Crystal	Space group	Case	Method	Remark	Result
Co2ZrSi2	I4/mmm	+2% biaxial strain in the (001) plane, other dimensions held	GGA-PBEsol	-	electronic density of states near the Fermi level (within about 0.2 eV) 0.596 states/eV per atom; E(ε) − E(0) 14.20 meV atom⁻¹; average of the two in-plane principal stresses (tension taken as positive) 8.230 GPa
SnGe	I-4m2	at 4 GPa	GGA-PBE	-	theoretical E_gap 0.0 eV
Ga2AlSbAs2	P3m1	-3% uniaxial strain along [11-20], other dimensions held	GGA-PBE	-	theoretical E_gap 0.0 eV
FeBC	P6_3mc	-	GGA-PBE	-	theoretical E_gap 0.0 eV
ZrSe3	P2_1/m	+1% axial strain in the [010] direction	r2SCAN+D3(BJ)	-	E(ε) − E(0) 0.892 meV atom⁻¹; uniaxial normal stress (compression negative) 1.221 GPa
La2ScAlO6	R-3	on the lattice of Y2ScAlO6	GGA-PBEsol	-	lowest optical-branch frequency at the BZ center (negative for an imaginary mode) 32.67 cm^-1; direction-averaged optical dielectric constant 5.019; direction-averaged n(0) 2.240; birefringence (ne − no) -0.068
Pt2S2SeTe	P3m1	-	r2SCAN+rVV10	-	lowest optical-branch frequency at the BZ center (negative for an imaginary mode) -221.4 cm^-1
Mo2Ni	P-3m1	-	GGA-PBEsol	-	mass per unit volume 9.975 g cm⁻³; mean nearest-neighbor separation 2.632 Å; length of lattice vector a 2.674 Å; c-axis lattice parameter 6.737 Å; mean bond length between the Mo site and its 12 nearest neighbours 2.724 Å
SnSi5C6	Cm	-3.6% biaxial strain parallel to (001)	HSE	-	theoretical E_gap 2.7 eV
FePt2Mn	Pmmm	-	GGA-PBEsol	not the ground state	electronic density of states near the Fermi level (within about 0.2 eV) 1.013 states/eV per atom; mean Fermi velocity ⟨vF⟩ 3.240 10⁵ m/s; spin polarization around the Fermi energy -13.61 %; largest single-site spin moment (m_max) 3.418 μ_B
MgZnSe2	R-3m	P = 0.5 GPa	SCAN	-	theoretical E_gap 0.8 eV
SnZrS2Te2	-	2D sheet, in-plane strain: +0.75%, biaxial	PET-MAD-S 1.6 (machine-learned potential)	-	E(ε) − E(0) 1.040 meV atom⁻¹; mean in-plane 2D stress (positive = tensile) 0.505 N/m
KAl2Ga	F-43m	-	GGA-PBEsol	-	formation energy 0.3 eV atom⁻¹
NiAg3	P4/mmm	-1.5% uniaxial strain along [110]	EAM (force field)	without LO-TO splitting	ω_max(Γ) 207 cm^-1
Sn4AsF4Cl	Cm	P = 4.5 GPa	HSE	-	theoretical E_gap 0.5 eV
VCoSi	F-43m	-1% biaxial strain parallel to (001)	GGA-PBEsol	without LO-TO splitting	ω_max(Γ) 384 cm^-1